First-principles data

At the one-shot HSE06 on r2SCAN+rVV10 orbitals and geometries level, a freestanding (001)-oriented ZrO2 thin film 6 cation layers thick, cut from the ferroelectric orthorhombic Pca2_1 phase (polar axis along c, uptake of 2 NH3 per face per 27 Å² cell, face polarity as cut) (remark: not checked against measurements; the lowest empty level may be a vacuum state; the film left that phase as it relaxed, and what it became depends on the search; sensitive to the arrangement of H; the k-mesh can miss a band edge) shows an electron affinity of the negative polar surface of 0.56 eV and a calculated E_gap (counting any surface states) of 4.56 eV.

According to r2SCAN+rVV10, polar orthorhombic (Pca21) HfO2 with Y on 6.25% of the cation sites and compensating vacancies on 1.56% of the O sites (clamped to the polar phase's (001) plane at +1% biaxial strain, in its own lowest orientation, one quasi-random Hf30Y2O63 cell) (remark: not checked against measurements) has a shortest lattice parameter of the pseudocubic cell of 5.011 Å, a pseudocubic lattice parameter bpc, with apc ≤ bpc ≤ cpc of 5.085 Å and a longest edge of the pseudocubic cell of 5.297 Å.

At the HSE06 level, C incorporated on the N sublattice adjacent to Mg incorporated on the B sublattice in h-boron nitride (at the measured lattice, charge +1, spin 1/2, about Cs symmetry, nucleus: B with 3 N at 1.44 to 1.45 Å, 1.44 Å from the atom with the most spin, mean of 2 alike) (remark: in a test radical the isotropic part was over 25% off the all-electron value) shows an A(¹¹B) principal value (smallest in magnitude) of -1.91 MHz, an intermediate-magnitude principal value of the ¹¹B hyperfine tensor of -10.9 MHz, a largest-magnitude principal value of the ¹¹B hyperfine tensor of -14.0 MHz and a core spin-polarisation contribution to the ¹¹B Fermi contact term of 0.17 MHz.

According to HISS, a dangling bond on an N atom bonded to two Ga and one Al, near SiO2/polar-Al0.25Ga0.75N interfaces (0.8 Å into the Al0.25Ga0.75N from interface 2, the N face, (000-1), of Al0.25Ga0.75N against SiO2, total charge 0, reaction: N-H → bare N + H on a nearby anion) (remark: one path at one site in one model; not checked against measurements) has an activation barrier in the forward direction of 1.56 eV, a barrier height for the reverse reaction of 0.27 eV and a reaction energy (negative = exothermic) of 1.29 eV.